* Mg2InAl3O8 (No. 8), lattice fixed to that of Cd2InAl3O8: HSE06@PBE calculated band gap 4.09 eV
* TaWN2 (No. 156), -2% uniaxial strain parallel to [0001]: DFT-LDA calculated band gap 0.00 eV
* SrZrPd2Sb2 (No. 160): DFT (PBEsol) (remark: doubtful: the gap is so narrow that the bands may be crossed or inverted) calculated band gap 0.06 eV
* potassium hexabromoselenate (No. 225), +2% uniaxial strain parallel to [111]: HSE06@PBE calculated band gap 2.45 eV